Simulation summary

crystal; symmetry; case; experimental value; functional; remark; result
RbNiZn4Sb2; P4/mmm, #123; -; -; r²SCAN+rVV10; -; magnetic moment per atom 0.0 μB/atom
NaBi2VO6; P21; -; -; DFT-r2SCAN; -; theoretical minimum vertical gap between the valence and conduction bands 3.12 eV
NaPd2AlO6; Cmcm, #63; -; -; r²SCAN+rVV10; -; "density ρ 4.76 g/cm3; formation energy ΔEcp relative to the most competing phases -3 meV per atom; atomisation energy per atom 4.55 eV atom⁻¹"
Bi2MgSe4; R-3m, #166; -; -; r²SCAN with spin-orbit coupling; -; "valence-band-edge spin splitting calculated with r²SCAN 0.000 meV; Rashba parameter at the VBM (r2SCAN) 0.00 eV Å; CBM spin splitting (r2SCAN) 0.000 meV; αR (CBM, r2SCAN) 0.00 eV Å; valley splitting at the valence band maximum (r2SCAN) 0.000 meV"
V3CAs; Cmcm, #63; -; -; DFT-r2SCAN; -; "density ρ 6.65 g/cm3; formation energy ΔEcp relative to the most competing phases 23 meV per atom; atomisation energy per atom 5.50 eV atom⁻¹; density of states at the Fermi level 0.66 per eV per atom"
NaBaBO3; C2/m; -; -; DFT-HSE06; -; magnetic moment per atom 0.0 μB/atom
Z-phase CrTaN; -; -; -; DFT-PBE; -; mean atomic volume 11 Å³/atom
Cs2MnTe2; Ibam; -; -; DFT-r2SCAN; -; formation energy from the elements -1.1 eV atom⁻¹
MgBe2N2; P-3m1, #164; -; -; AFQMC on cohesion (against r²SCAN); -; change in cohesive energy on going from DFT to auxiliary-field QMC -0.10 eV atom⁻¹
Cu4Mn5F18; P2_1/c, #14; -; -; DFT-r2SCAN; the magnetic order is undecided; "largest atom-resolved magnetic moment 4.13 μ_B; μ0M 0.74 T"
RuTc(PO4)3; R-3; -; -; DFT-r2SCAN; -; magnetic moment per atom 0.0 μB/atom
CoNi2Pt; I4/mmm, #139; transition: Curie; -; PBE force theorem, Monte Carlo; -; TC from force-theorem Jij 896 K
SrHfO3; Imma, #74; -; SrHfO3 (orthorhombic perovskite, Pnma): density = 7.6 g/cm³; DFT-r2SCAN; -; "density ρ 7.62 g/cm3; formation energy ΔEcp relative to the most competing phases -46 meV per atom; atomisation energy per atom 6.98 eV atom⁻¹"
TlYSe2; R-3m, #166; -; -; r²SCAN+rVV10; -; magnetic moment per atom 0.0 μB/atom
Li4Mg3CdAs4; P-43m, #215; -; -; DFT-r2SCAN; -; mean atomic volume 20 Å³/atom
LiOH; Imm2; -; -; r²SCAN+rVV10; -; theoretical minimum vertical gap between the valence and conduction bands 5.89 eV